* α-gallium nitride, calcium-iron pair (Ca_Ga–Fe_Ga), charge -1, spin 5/2, about Cs symmetry, nucleus: Ca with 4 N at 2.22 to 2.24 Å, part of the defect, 3.17 Å from the atom with the most spin: hybrid DFT (HSE06) (remark: the isotropic part lacks core polarization) Ca-43 hyperfine principal value with the smallest modulus -0.26 MHz, intermediate-magnitude principal value of the ⁴³Ca hyperfine tensor -0.49 MHz, principal ⁴³Ca hyperfine coupling largest in magnitude -0.89 MHz
* amorphous In-Zn-O with In:Zn = 1:3, O atom (bonded to 4 Zn; 3.09 Å from the defect) at an O vacancy with one H 3.7 Å away (charge -1; as H on metal; the missing O was bonded to 4 Zn; the metals nearest to the vacant site are Zn at 1.3 Å, Zn at 1.7 Å, Zn at 1.7 Å, Zn at 2.8 Å and In at 3.3 Å): HSE06 on r2SCAN geometries (remark: such values missed their lab check; a learned potential made the glass; it may ionize in a larger cell; metals trap two of the electrons, and in HSE06 such forms are almost never as stable as charge +1; includes a lasting rearrangement of the glass) electric quadrupole coupling constant C_Q of the O-17 nucleus 2.13 MHz
* HF-mediated In–O bond scission in [In(OH)3–OSi(OH)3]⁻ (In silicate cluster model) in water, 3 further explicit waters, etchant at 1 mol/L, a path on which the metal first binds the new group: PBE0-D3(BJ)/SMD//B3LYP-D4 (remark: this method missed its lab check; includes the metal's uptake of water; the metal may hold too few waters; forms with a further bridge, which can be much lower, were left out) relative Gibbs energy of TS1 (In-F formation, 25 °C, separated reactants taken as zero) -9.1 kJ mol⁻¹, Gibbs free energy of TS2 (2 H transfers) relative to the separated reactants at 25 °C -8.3 kJ mol⁻¹, ΔG(TS3, In–O cleavage) vs. separated reactants at 25 °C -6.0 kJ mol⁻¹
* amorphous Ga-Zn-O with Ga:Zn = 1:1, O atom (bonded to 2 Ga and 2 Zn; to 1 Ga and 2 Zn without the defect; 2.76 Å from the defect) at interstitial H (charge -1; as a hydroxyl; nearest metals Ga at 2.4 Å, Ga at 2.6 Å, Zn at 2.7 Å, Ga at 2.8 Å and Ga at 2.8 Å): DFT (r2SCAN) (remark: not checked against measurements; a learned potential made the glass; metals trap two of the electrons; without the cell's charged background, about 0.2 eV higher per unit of positive charge; with the core hole its sign may differ) O 1s binding energy shift in the initial-state approximation, relative to the O mean in the pristine film -0.32 eV, O 1s binding energy shift without final-state effects, relative to the same atom in the absence of the defect 0.09 eV
* wet-etch step in which aqueous OH⁻ breaks the Si-O bond of the SiO2 cluster model SiF3-OSiH3, 6 further explicit waters, etchant at 1 mol/L, associative path: r2SCAN-D4/SMD//B3LYP-D4 (remark: this method missed its lab check) ΔG of the reactant complex vs. separated reactants (25 °C) 24.3 kJ mol⁻¹, Gibbs energy change from the separated reactants to the first intermediate (adduct) at 25 °C -73.4 kJ mol⁻¹, Gibbs free energy of TS2 (Si–O bond formation) relative to the separated reactants at 25 °C -44.4 kJ mol⁻¹, ΔG(separated reactants → adduct Int2) at 25 °C -50.4 kJ mol⁻¹, Gibbs free energy of the third intermediate (adduct) relative to the separated reactants at 25 °C -30.8 kJ mol⁻¹, Gibbs free energy change from the separated reactants to the fourth intermediate (an adduct) at 25 °C -33.8 kJ mol⁻¹
* Al3Ru2 (#139), V_Ru–Br complex, Br next to 4 Ru and 5 Al, one Al atom moved from its own site to a site of Ru: r2SCAN+rVV10 on rescaled r2SCAN geometries (remark: not checked against measurements; the small cell strains the interstitial, raising its energy) Eb of interstitial Br to the vacancy (no ZPE, Eb > 0 for attraction) 4.65 eV, trapping energy of interstitial bromine at the vacancy (positive if trapping is favourable, including r2SCAN zero-point energy) 4.66 eV
* La-for-Ti substitution in the TiN(001)/a-HfO2/TiN(001) stack (excess O: 5.2 nm⁻²), 1.2 Å from the electrode's outer plane at interface 1, at a site bonded to 5 N + 1 O, 8.6×10¹³ per cm²: LAK (remark: one site in one model) Q_Bader(La) 2.09 e
* an extra Ti atom in amorphous Al3O3N, charge +4, Fermi level at mid-gap, mean over cells' lowest sites: DD-PBE0 on r2SCAN geometries (remark: not checked against measurements; a learned potential made the glass) solution energy relative to a free titanium atom -5.11 eV
* SiH3SiH2* on Si-terminated TaSi2(10-12) precovered by CH3O* at 7.9 nm⁻², 1.53 nm² cell: rev-vdW-DF2 (remark: the surface itself rearranges; an adsorbed state may be short-lived; the layer has a lower arrangement that the search missed; the search may have missed a lower arrangement of the layer; may include a further rebuilding of the surface) sum of net atomic Bader charges over the adsorbate -0.64 e, work function shift upon adsorption 0.06 eV, top harmonic vibrational frequency of the adsorbed species 2151 1/cm
* vacant O site in amorphous In–Hf–Zn oxide (In:Hf:Zn = 3:1:2), 20 sampled sites that can trap electrons, Fermi level at the conduction band minimum: HSE06 (relaxed in HSE06) (remark: a learned potential made the glass; not checked against measurements) fraction of sites where charge state +2 has the lowest formation energy 60 %, fraction of sites where charge state 0 has the lowest formation energy 40 %
* Si(OH)3-NHSi(NH2)3 + H3O⁺ acid hydrolysis reaction in water (Si–N cleavage, silicon nitride cluster model), 3 further explicit waters, etchant at 1 mol/L, associative path: ωB97M-V/SMD//B3LYP-D4 (remark: this method missed its lab check; the change with temperature is unreliable; ωB97M-V's Si-N barriers are far below those from measured etch rates) Gibbs free energy barrier at 80 °C (largest rise from the reactants or any preceding minimum) 53.5 kJ mol⁻¹, log₁₀(k_TST/s⁻¹) per bond (80 °C, [etchant] = 1 M) 5.0, Gibbs free energy barrier at 160 °C (largest rise from the reactants or any preceding minimum) 58.4 kJ mol⁻¹, log₁₀(k_TST/s⁻¹) per bond (160 °C, [etchant] = 1 M) 5.9
* the gas-phase dissociative ionization e⁻ + Co(vtms)(CO)(NO) → Co(CO)(NO) + SiMe3(vinyl)⁺ + 2 e⁻, vtms: vinyltrimethylsilane: ωB97M-V//ωB97X-D3(BJ) (remark: not checked against measurements; spin-contaminated) thermodynamic threshold energy at 0 K 10.54 eV
* bilayer of PtSSe (S-Pt-Se from the bottom) on GaS in AbbA AbC stacking, sites lettered from the bottom, anions in capitals, strained to a common lattice: rev-vdW-DF2 (remark: not checked against measurements) electrostatic potential offset between vacuum plateaus (top minus bottom) 630.8 mV
* Fe-doped 2H-WS2 (P63/mmc) with 4.17% of W sites substituted (7.7×10²⁰ cm⁻³), bulk layered crystal, periodic array of neutral dopants, at the undoped r2SCAN+rVV10 lattice, site symmetry -6m2, no spin-orbit coupling: LAK on r2SCAN+rVV10 geometries (remark: not checked against measurements; another form is close in energy, and other methods may prefer it; the valence band edge is ill-defined) theoretical center energy of the second-lowest majority-spin in-gap band relative to Ev 0.69 eV, theoretical E_min − E_VBM of the second-lowest majority-spin impurity band in the gap 0.59 eV, theoretical E_max of the second-lowest majority-spin gap-state band above the VB edge 0.74 eV, filling of the second-lowest majority-spin dopant-induced band in the gap 0.0 %, Fe character of the second-lowest majority-spin impurity band in the band gap 5 %, proportion of the second-lowest in-gap impurity band localised on the neighbours of Fe (majority spin) 13 %
* MgCl2 (10-14), ligand transfer Cl* + HI → I* + HCl, which hands I to a top Mg atom (originally bonded to 5 Cl), 1.56 nm² cell: r2SCAN+rVV10 (remark: the saddle may be that of another motion) r(I-Mg) at the TS, bond formed 2.90 angstrom, r(H-Cl) at the TS, bond formed 1.29 angstrom, hydrogen-iodine distance in the transition-state geometry, for the bond that breaks 4.19 angstrom, Cl-Mg interatomic distance at the saddle point, shorter of two bonds the reaction breaks 2.87 angstrom, r‡(Cl-Mg), longer of two cleaved bonds 3.41 angstrom, lower-bound estimate of the imaginary harmonic frequency at the transition state 243 1/cm
* polar orthorhombic (Pca21) HfO2 with Y on 12.5% of the cation sites and compensating vacancies on 3.12% of the O sites, (001) film at -2% biaxial strain, one quasi-random Hf28Y4O62 cell: r2SCAN+rVV10 mean atomic charge of Y from Bader analysis 2.24 e, mean atomic charge of Hf from Bader analysis 2.72 e, mean atomic charge of O from Bader analysis -1.37 e
* amorphous Ga-Zn-O with Ga:Zn = 5:1, Ga atom (bonded to 4 O; 2.80 Å from the defect) at interstitial H (charge +1; as a hydroxyl; nearest metals Ga at 2.4 Å, Ga at 2.4 Å, Ga at 2.8 Å, Zn at 2.9 Å and Ga at 3.0 Å): DFT (r2SCAN) (remark: such values missed their lab check; a learned potential made the glass) C_Q (e²qQ/h) of ⁷¹Ga -17.9 MHz, EFG tensor asymmetry 0.54
* magnesium oxide (#225), gallium-hydrogen pair (Ga_Mg–H_i), in its lowest form at each charge: DD-r2SCAN (remark: not checked against measurements) lowest principal elastic dipole moment at charge 0 (positive sign: defect expands the lattice) 7.2 eV, median of the three elastic dipole tensor eigenvalues for the defect with charge 0 (positive when the crystal tends to expand) 15.3 eV, largest eigenvalue of the defect force-dipole tensor at charge 0 (positive when the defect expands the lattice) 15.3 eV
* Si-O bond breaking by H3PO4(aq) in SiO2 modeled as a Si(OH)2F-OSi(OH)3 cluster, 1 further explicit water, etchant at 1 mol/L, associative path: r2SCAN-D4/SMD//B3LYP-D4 (remark: this method missed its lab check) Gibbs free energy barrier at 25 °C (largest rise from the reactants or any preceding minimum) 57.2 kJ mol⁻¹, log₁₀(k_TST/s⁻¹) per bond (25 °C, [etchant] = 1 M) 2.8
* NiCl2* → NiCl* + Cl* over Ni-terminated δ-Ni2Si(100) (axes b < a < c) in the presence of 5.7 I per nm², 1.05 nm² cell: harmonic transition-state theory on r2SCAN+rVV10//rev-vdW-DF2 (remark: the same calculation in rev-vdW-DF2 missed its lab check on clean surfaces' barriers; it may split as it lands; the barrier may be too low, as DFT didn't follow the whole path) log₁₀ of the forward rate constant kf (s⁻¹) at 200 °C 1.8, log₁₀ of the forward rate constant kf (s⁻¹) at 300 °C 3.6, log₁₀ of the forward rate constant kf (s⁻¹) at 400 °C 4.9
* homogeneous gas-phase protolytic reaction between PtF6 and CH3OH producing Pt(CH3O)F5 and HF: ωB97X-D3(BJ) (remark: a species has a lower, rearranged form) entropy of reaction at 298 K and 1 bar 3.3 J/(mol K), zero-point energy correction to the reaction enthalpy -12.2 kJ mol⁻¹
* ZnF2 (110), ligand transfer F* + AlCl(CH3)2 → Cl* + AlF(CH3)2, which hands Cl to a top Zn atom (originally bonded to 5 F; already with 1 Cl in place of as many F), 1.65 nm² cell: HSE06-D3(BJ)//r2SCAN+rVV10 (remark: not checked against measurements; other bonds change too) reaction energy to the adsorbed products, referenced to the separated reactants, excluding desorption -1.68 eV
* hydroxylated monoclinic HfO2(-111), with 2.3 terminal OH, 2.3 bridging OH and 2.3 H2O per nm², one impact of a neutral 25 eV Ar atom, incident along the normal, aimed at a point 0.1 Å from the highest Hf atom, on a line that passes 1.78 Å from O 1.0 Å below the top and 0.10 Å from Hf 2.1 Å below the top, slab at 0 K, depths below the host's highest atom, negative above it: r2SCAN molecular dynamics (remark: the total energy wasn't well conserved; one trajectory, not a mean) ΔE_pot at 39.8 fs 3.88 eV, ΔE_pot at 48.8 fs 3.28 eV, ΔE_pot at 57.8 fs 4.18 eV, ΔE_pot at 66.8 fs 5.07 eV, ΔE_pot at 107.3 fs 9.63 eV, ΔE_pot at 512.3 fs 4.70 eV
* InF3(01-12), ligand transfer F* + SiCl4 → Cl* + SiFCl3, which hands Cl to a top In atom (originally bonded to 6 F; already with 2 Cl in place of as many F), 1.17 nm² cell: ωB97M-V//r2SCAN+rVV10 (remark: not checked against measurements) adsorption energy before reaction (negative if bound) -0.46 eV